First-principles data

1. Cd₂K₃SbO₆ (C2/m), Cd-site Li: r²SCAN with HSE06 band edges (remark: further charges may be stable) unpaired electrons (charge 0) 1, unpaired electrons (charge -1) 0.00
2. BeNa₂B₂O₅ (C2/c): r²SCAN with HSE06 band edges (remark: only lower bounds) n type limit below conduction band 0.61 eV
3. wurtz-stannite ZnAg₂SiS₄, antisite Zn on the Ag sublattice, in the growth that favours it most: r²SCAN with HSE06 band edges formation energy with Fermi level in mid gap 0.95 eV
4. GaScMgO₄ (Imma), vacancy on the O sublattice, site 8h at 0 0.01 0.25: r²SCAN with HSE06 band edges (remark: further charges may be stable) transition level above valence band (+2/+1) 2.89 eV, transition level below conduction band (+2/+1) 1.89 eV, transition level above valence band (+1/0) 2.95 eV, transition level below conduction band (+1/0) 1.83 eV